According to HSE06, a Ta_Pb center in rock salt lead monosulfide has a distance between Ta and its nearest neighbor S in the +3 charge state of 2.45 Å and an off-center displacement of Ta (charge state +3) of 0.00 Å.